DFT results

FeNiSe4 (space group C2/m), Mn substituting for Ni, 1 in 6 by r2SCAN+rVV10 → density of states within about 0.4 eV of the Fermi level 0.530 states/eV per atom, spin polarisation near the Fermi level -10.23 %, net spin moment of the cell 16.47 μB, largest spin moment on one atom 3.280 μB
Zr2CoNi (space group P2_1/m), (010) facet, film thickness 4.0 Å by HSE (remark: doubtful: it includes the strain energy of another functional's geometry) → surface energy 2.0 J/m²
FeIr2Rh (space group Pmm2) by MACE-MPA-0 (machine-learned potential) (remark: not the ground state) → shear modulus (Hill average) 151.7 GPa, Young's modulus (Hill average) 386.9 GPa, Poisson's ratio (Hill average) 0.275, longitudinal speed of sound in a polycrystal 5.485 km/s, transverse speed of sound in a polycrystal 3.054 km/s, elastic Debye temperature 421.5 K
Ag2FeSiS4 (space group Pc), neutral Ag interstitial, 32-atom cell by HSE → net spin moment of the cell 15 μB, largest spin moment on one atom 3.393 μB
Hf2ZrSn2S10 (space group Cm), neutral sulfur vacancy (VS) (site 3 of 10), 30-atom cell, chemical potentials of the pure elements by SG4 (remark: doubtful: it includes the strain energy of another functional's geometry) → defect formation energy 1.9 eV
YMn2PN (space group Cmcm), (100) facet, film thickness 7.1 Å by SOGGA (remark: doubtful: it includes the strain energy of another functional's geometry) → surface energy 2.3 J/m²
Sr2ZnPBi (space group Cmc21), Te substituting for P, 16.7% Te by r²SCAN → lattice constant a 4.561 Å, lattice constant b 16.50 Å, lattice constant c 8.000 Å, mean distance from the doped site to its 2 nearest neighbours 2.991 Å, change in volume per atom 3.082 %
SrTe3 (space group P-42_1m), (100) facet, film thickness 15.5 Å by LDA → ionization potential 5.2 eV
TiNb4Ge3 (space group I4/mcm), (101) facet, film thickness 6.7 Å by r²SCAN → mean distance to the nearest neighbour 2.641 Å, distance between the film's outermost nuclei 5.436 Å, shortest distance between two atoms 2.596 Å
Ca4GeTe5 (space group I4) by PET-OMAD-S (machine-learned potential) → volume 30 Å³ per atom
L12 FePd3, yttrium atom occupying a palladium lattice site (YPd), 1 of 24 replaced by r²SCAN → substitution energy -1.0 eV
Y5PdCu4 (space group P4/mmm) by r²SCAN → density of states within about 0.2 eV of the Fermi level 0.593 states/eV per atom
NiBiSe (space group P2_13), (001) facet, film thickness 6.1 Å by HISS → computed smallest direct gap 0.659 eV
RbKPdBr4 (space group Pmmm), I substituting for Br, 1 in 16 by PBE0 → computed widest gap near the Fermi level 3.308 eV, computed gap between filled and empty levels 3.308 eV
Hf2PdNiSi4 (space group Pm) by r²SCAN → lattice constant a 6.024 Å, lattice constant b 3.023 Å, lattice constant c 6.823 Å
NiAs-type AlP (space group P6_3/mmc), (10-10) facet, film thickness 9.3 Å by r²SCAN → surface energy 1.2 J/m²